Calculated properties

- Pb2Cs2Cl3I2Br (Pmmm, #47): DFT (PBEsol) I–neighbour distance averaged over the 2 closest atoms 3.150 Å
- Pb2Cs2I3ClBr2 (Fmmm, #69): DFT (PBEsol) I–neighbour distance averaged over the 2 closest atoms 3.132 Å